At the GGA-PBEsol level, a lutetium substitutional on yttrium (LuY) (13-fold site) in tetragonal Y<sub>4</sub>Rh<sub>3</sub>Au (space group P4/mmm, no. 123) (1 in 16) shows a DOS within ~0.4 eV of E<sub>F</sub> of 0.550 states/eV per atom.
According to SG4, neutral gallium on the yttrium site (GaY) (next to 4 Cu, 1 Ga and 3 Zn) in rhombohedral Y<sub>4</sub>Cu<sub>2</sub>ZnGa (space group R-3m, no. 166) (32-atom cell) has a DOS within ~0.4 eV of E<sub>F</sub> of 0.794 states/eV per atom.
At the DFT-LDA level, orthorhombic Hf<sub>3</sub>AlN (space group Cmcm, no. 63) shows a DOS within ~0.4 eV of E<sub>F</sub> of 0.535 states/eV per atom.
At the r2SCAN+D3(BJ)-ATM level, O substituting for N in ScZrN (space group P3m1) (1 in 9) shows a DOS within ~0.4 eV of E<sub>F</sub> of 0.706 states/eV per atom.
According to HSE, triclinic Mg<sub>3</sub>In<sub>2</sub>Sn<sub>3</sub> (space group P-1, no. 2) (remark: doubtful: this method may have relaxed the cell to another structure than the given one) has a DOS within ~0.4 eV of E<sub>F</sub> of 0.360 states/eV per atom.
According to HSE, the neutral gallium vacancy (VGa) (site 1 of 2) in triclinic CaGa<sub>4</sub> (space group P-1, no. 2) (25-atom cell) has a DOS within ~0.4 eV of E<sub>F</sub> of 0.223 states/eV per atom.
According to GGA-PBEsol, tetragonal SrMgPt<sub>2</sub>Zn (space group I-4m2, no. 119) has a DOS within ~0.4 eV of E<sub>F</sub> of 0.352 states/eV per atom.
At the r²SCAN level, the neutral molybdenum vacancy (VMo) (14-fold site) in hexagonal Mo<sub>4</sub>Cr<sub>3</sub> (space group P6/mmm, no. 191) (28-atom cell) shows a DOS within ~0.4 eV of E<sub>F</sub> of 0.910 states/eV per atom.
According to r²SCAN, a bismuth substitutional on hafnium (BiHf) in tetragonal Co<sub>2</sub>HfSi<sub>2</sub> (space group I4/mmm, no. 139) (1 in 5) has a DOS within ~0.4 eV of E<sub>F</sub> of 0.515 states/eV per atom.
According to HSE, a strontium substitutional on calcium (SrCa) in hexagonal CaYS<sub>2</sub> (space group P6<sub>3</sub>/mmc, no. 194) (1 in 8) has a DOS within ~0.4 eV of E<sub>F</sub> of 0.302 states/eV per atom.
According to SCAN+rVV10, Hf5BN4 (space group I4/m) has a DOS within ~0.4 eV of E<sub>F</sub> of 0.238 states/eV per atom.
According to TPSS, a strontium substitutional on calcium (SrCa) in hexagonal CaPtAs (space group P-6m2, no. 187) (25% Sr) has a DOS within ~0.4 eV of E<sub>F</sub> of 0.462 states/eV per atom.
At the r²SCAN level, a neutral Cs vacancy in Cs2TaBr6 (space group Fm-3m) (36-atom cell) shows a DOS within ~0.4 eV of E<sub>F</sub> of 0.808 states/eV per atom.
At the GGA-PBEsol level, a hydrogen substitutional on oxygen (HO) (4-fold site) in orthorhombic PbO<sub>2</sub> (space group Pnma, no. 62) (1 in 16) shows a DOS within ~0.4 eV of E<sub>F</sub> of 0.085 states/eV per atom.
According to r2SCAN+rVV10, Sc2Zr2Fe2Si3Ge (space group Cm) has a DOS within ~0.4 eV of E<sub>F</sub> of 0.623 states/eV per atom and a ScZrFeGe<sub>2</sub>–ScZrFeSi<sub>2</sub> mixing energy (C2/m endmembers as reference) of 17.34 meV per atom.
At the GAM level, a selenium substitutional on phosphorus (SeP) (site 2 of 2) in orthorhombic La<sub>4</sub>P<sub>3</sub>F (space group Cmmm, no. 65) (1 in 12) (remark: doubtful: the cells may differ in a second way, such as a distortion that only some of them made, so their differences needn't come from the stated change) shows a DOS within ~0.4 eV of E<sub>F</sub> of 0.948 states/eV per atom.
According to r2SCAN+SOC, neutral silver on the gold site (AgAu) (site 3 of 4) in tetragonal Au<sub>9</sub>AgIn<sub>2</sub> (space group P4/mmm, no. 123) (24-atom cell) has a DOS within ~0.4 eV of E<sub>F</sub> of 0.305 states/eV per atom.
At the HSE level, neutral interstitial boron (B<sub>i</sub>) in cubic MgRh<sub>3</sub>B (space group Pm-3m, no. 221) (35-atom cell) shows a DOS within ~0.4 eV of E<sub>F</sub> of 0.453 states/eV per atom.
According to r2SCAN+rVV10, neutral copper at an interstitial site (Cu<sub>i</sub>) in orthorhombic TaWSe<sub>3</sub>Te (space group Imm2, no. 44) (24-atom cell) has a DOS within ~0.4 eV of E<sub>F</sub> of 0.258 states/eV per atom.
At the HSE level, a neutral Te interstitial in Cu6NbWTe8 (space group P-4m2) (32-atom cell) shows a DOS within ~0.4 eV of E<sub>F</sub> of 0.142 states/eV per atom.
At the mBEEF level, rhombohedral SrCuBi (space group R3m, no. 160) shows a DOS within ~0.4 eV of E<sub>F</sub> of 0.173 states/eV per atom.
At the GGA-PBEsol level, tetragonal ScZr<sub>12</sub>Zn<sub>3</sub> (space group P4/mmm, no. 123) shows a DOS within ~0.4 eV of E<sub>F</sub> of 1.026 states/eV per atom.
At the LDA (VWN) level, a hafnium substitutional on indium (HfIn) in fluorite-type AuIn<sub>2</sub> (12.5% Hf) shows a DOS within ~0.4 eV of E<sub>F</sub> of 0.425 states/eV per atom.
At the r2SCAN+SOC level, a lead substitutional on magnesium (PbMg) (12-fold site) in anticotunnite Mg<sub>2</sub>Si (1 in 16) shows a DOS within ~0.4 eV of E<sub>F</sub> of 0.198 states/eV per atom.
According to GGA-PBEsol, orthorhombic NbPtPd<sub>4</sub> (space group Cmmm, no. 65) has a DOS within ~0.4 eV of E<sub>F</sub> of 0.710 states/eV per atom.
At the optB88-vdW level, neutral scandium on the antimony site (ScSb) in tetragonal SrScSb (space group P4/nmm, no. 129) (24-atom cell) shows a DOS within ~0.4 eV of E<sub>F</sub> of 1.189 states/eV per atom.
According to r²SCAN, a cobalt substitutional on iron (CoFe) in tetragonal FeAl<sub>3</sub>Si<sub>2</sub> (space group I4cm, no. 108) (1 in 4) has a DOS within ~0.4 eV of E<sub>F</sub> of 0.231 states/eV per atom.
According to HSEsol, neutral gallium on the zirconium site (GaZr) in tetragonal LaZr<sub>2</sub>Ga<sub>2</sub> (space group I4/mmm, no. 139) (25-atom cell) has a DOS within ~0.4 eV of E<sub>F</sub> of 0.770 states/eV per atom.
At the r²SCAN level, neutral aluminum on the niobium site (AlNb) in cubic NbNiCuAl (space group F-43m, no. 216) (32-atom cell) shows a DOS within ~0.4 eV of E<sub>F</sub> of 0.424 states/eV per atom.
At the GGA-PBEsol level, an oxygen substitutional on carbon (OC) (site 2 of 2) in trigonal Mo<sub>2</sub>C (space group P-31m, no. 162) (1 in 9) shows a DOS within ~0.4 eV of E<sub>F</sub> of 0.654 states/eV per atom.
At the r2SCAN+rVV10 level, monoclinic Ti<sub>6</sub>VRh<sub>5</sub> (space group C2/m, no. 12) shows a DOS within ~0.4 eV of E<sub>F</sub> of 0.836 states/eV per atom.
At the GAM level, a 2D form of PtTa<sub>2</sub>S<sub>4</sub>Se<sub>2</sub> shows a DOS within ~0.4 eV of E<sub>F</sub> of 0.139 states/eV per atom.